First-principles data

Task: estimate the r²SCAN result for Rh2Te in Pnma, no. 62.
Answer: shear modulus 35 GPa and Young's modulus 99 GPa

Task: estimate the r²SCAN result for HfHg in Pm-3m.
Answer: shear modulus 41 GPa and Young's modulus 112 GPa